Calculated properties

r2SCAN run on Ca6IrAg5 [No. 65], (010) surface, 7.6 Å thick layer finished: mean NN distance = 3.015 Å, distance between the top and bottom atomic planes of the slab = 4.972 Å, smallest interatomic separation = 3.004 Å